Computed values

Formula, Space group, Case, Theory, Remark, Result
bare monoclinic ZrO2(-111), -, "N atom (bonded to 2 C and Zr, and to Zr of the surface; one of 3 alike) of intact adsorbed ZrCp(NMe2)3, coverage 0.75 per nm²", r2SCAN ΔSCF on r2SCAN+rVV10 geometries, not checked against measurements, "N 1s core-level shift (CLS) vs. gas-phase CpZr(NMe2)3 N bonded to 2 C and Zr, mean of 3 alike atoms 0.48 eV; initial-state part of the N 1s shift (relative to N bonded to 2 C and Zr in gaseous ZrCp(NMe2)3, a mean over 3 such atoms) 1.62 eV; final-state (screening) part of the N 1s shift (relative to N bonded to 2 C and Zr in gaseous ZrCp(NMe2)3, a mean over 3 such atoms) -1.14 eV"
amorphous Al2O3 with 7.2 OH per nm², -, "N atom (bonded to 2 C and Zr) of intact adsorbed ZrCp(NMe2)3, coverage 0.45 per nm²", r2SCAN ΔSCF on r2SCAN+rVV10 geometries, "not checked against measurements; one small patch, and a learned potential made the glass; the surface is metastable, as it has a lower form; at best metastable, as a reacted form is lower; a bond of the surface opens", "N 1s core-level shift (CLS) vs. gas-phase CpZr(NMe2)3 N bonded to 2 C and Zr, mean of 3 alike atoms 0.67 eV; initial-state part of the N 1s shift (relative to N bonded to 2 C and Zr in gaseous ZrCp(NMe2)3, a mean over 3 such atoms) 1.35 eV; final-state (screening) part of the N 1s shift (relative to N bonded to 2 C and Zr in gaseous ZrCp(NMe2)3, a mean over 3 such atoms) -0.68 eV"
α-cristobalite SiO2(101) slab with single (Q3) silanols at a coverage of 4.9 nm⁻², -, "N atom (in C16H41N4Nb; bonded to H, 2 C and Nb; donating an H bond to O; N-C 1.49 Å, N-Nb 2.38 Å) of reacted Nb(NtBu)(NEt2)3 (turned into C16H41N4Nb (with H2 from the slab, on O)), adsorbed at an areal density of 0.61/nm²", r2SCAN ΔSCF on r2SCAN+rVV10 geometries, not checked against measurements; other products may be lower, "core-level N 1s binding-energy shift (relative to N bonded to 2 C and Nb in gaseous Nb(NtBu)(NEt2)3, a mean over 3 such atoms) 2.87 eV; initial-state part of the N 1s shift (relative to N bonded to 2 C and Nb in gaseous Nb(NtBu)(NEt2)3, a mean over 3 such atoms) 2.81 eV; final-state (screening) part of the N 1s shift (relative to N bonded to 2 C and Nb in gaseous Nb(NtBu)(NEt2)3, a mean over 3 such atoms) 0.06 eV"
Si3N4 on Si(111), -, N atom (bonded to 3 Si at 1.76 to 1.80 Å; 5.1 Å from the defect's centre; 2.9 Å into the amorphous Si3N4 from the other interface) at an N vacancy (charge 0; spin moment 1 μB; 4.2 Å into the amorphous Si3N4 from the interface) in a stack, HSE06 ΔSCF, atoms' shifts narrowly missed their lab check; one small model of the interface; the mean of any spin-split line; atoms move off their sites, N 1s CLS vs. the same atom with the defect absent 2.47 eV
surface-hydroxylated m-HfO2(001) (7.6 OH_br/nm²), -, "N atom (bonded to 2 H and N, and to Hf of the surface; donating an H bond to O) of intact adsorbed N2H4, adsorbed at an areal density of 0.95/nm²", PBEsol ΔSCF on r2SCAN+rVV10 geometries, not checked against measurements, N 1s binding energy shift relative to N bonded to 2 H and N in gas-phase N2H4 -0.29 eV
AlN, -, "Be-Ti pair (BeAl–TiAl), charge 0, atom: N with 1 Ti at 1.88 Å, 2 Al at 1.89 Å and 1 Be at 1.93 Å, 1.9 Å from the defect", PBEsol ΔSCF on r2SCAN geometries, such values missed their lab check, N 1s core-level shift (CLS) referenced to the ideal bulk crystal -0.14 eV
β-Si3N4, -, "Hf-P pair (HfSi–PSi), charge -3, atom: N with 2 Si at 1.72 to 1.77 Å, 1 P at 1.83 Å and 1 Hf at 2.37 Å, 1.8 Å from the defect", r2SCAN ΔSCF, such values missed their lab check, "N 1s XPS chemical shift vs. the equivalent site in the defect-free crystal -1.03 eV; N 1s binding energy minus its site-averaged value in the defect-free lattice -0.93 eV; initial-state term of ΔE_B(N 1s) (defective minus perfect crystal, same site) -0.61 eV; final-state contribution to the N 1s core-level shift relative to the same site in the perfect crystal -0.42 eV"
h-BN, "P63/mmc, #194", "Be-vacancy pair (BeB–VN), at the measured lattice, charge 0, atom: N with 2 B at 1.40 to 1.42 Å and 1 Be at 1.56 Å, 1.6 Å from the defect", r2SCAN ΔSCF, such values missed their lab check, N 1s core-level shift (CLS) referenced to the ideal bulk crystal -1.38 eV; N 1s initial-state CLS vs. defect-free bulk -1.31 eV; ΔE_B(N 1s) due to final-state effects (vs. the pristine host) -0.07 eV
clean Ta(110), -, "N atom (in NH; bonded to H, and to 4 Ta of the surface) of the adsorbed product of the step NH2* → NH* + H* (earlier: NH2 is adsorbed alone), adsorbed at an areal density of 0.81/nm²", r2SCAN ΔSCF on r2SCAN+rVV10 geometries, not checked against measurements; the product may have lower forms, "N 1s BE shift from N with 3 bonded H neighbors in NH3 vapor (WF of the adsorbate-free surface added) -3.34 eV; initial-state N 1s binding energy shift (vs. N bound to 3 H in gaseous NH3, work function of the adsorbate-free surface added) 1.64 eV; final-state (FS) term of the N 1s CLS (ref. N bound to 3 H in NH3 gas, adsorbate-free surface WF added) -4.98 eV"
GaN, -, "B-In pair (BGa–InGa), charge 0, atom: N with 1 B at 1.62 Å, 2 Ga at 1.98 to 1.99 Å and 1 In at 2.14 Å, 1.6 Å from the defect", r2SCAN ΔSCF, such values missed their lab check, N 1s core-level shift (CLS) referenced to the ideal bulk crystal 0.05 eV; N 1s initial-state CLS vs. defect-free bulk 0.09 eV; ΔE_B(N 1s) due to final-state effects (vs. the pristine host) -0.04 eV
Si2N2O on Si(001), -, N atom (bonded to 4 Si at 1.84 to 1.88 Å; 1.8 Å from the defect's centre; 2.9 Å into the amorphous Si2N2O from the interface) at a Si dangling bond (backed by two N and one O) (charge +1; 3.6 Å into the amorphous Si2N2O from the interface) in a stack, PBEsol ΔSCF on HSE06 geometries, atoms' shifts narrowly missed their lab check; one small model of the interface, "ΔBE(N 1s) vs. the interior mean of defect-free amorphous Si2N2O 1.72 eV; initial-state term of the N 1s XPS chemical shift, measured from the mean peak position within the amorphous Si2N2O layer of the model without the defect 1.97 eV; core-hole screening part of the nitrogen 1s XPS peak shift from the mean position inside the defect-free amorphous Si2N2O layer -0.25 eV"
bare amorphous InGaZnO4, -, "N atom (in C8H24N4Ta; bonded to 2 C and Ta; N-C 1.45 Å, N-Ta 2.05 Å) of the adsorbed product of the step Ta(NMe2)5 → Ta(NMe2)4* + NMe2*, coverage 0.86 per nm²", r2SCAN ΔSCF on r2SCAN+rVV10 geometries, "not checked against measurements; one small patch, and a learned potential made the glass; the product may have lower forms", "N 1s core-level shift vs. N bonded to 2 C and Ta in gas-phase Ta(NMe2)5, averaged over 5 such atoms 0.72 eV; N 1s ΔE_i, initial-state part, relative to N bonded to 2 C and Ta in gaseous Ta(NMe2)5, averaged over 5 such atoms 1.53 eV; screening contribution to the N 1s binding-energy shift relative to N bonded to 2 C and Ta in pentakis(dimethylamido)tantalum vapour, averaged over 5 such atoms -0.81 eV"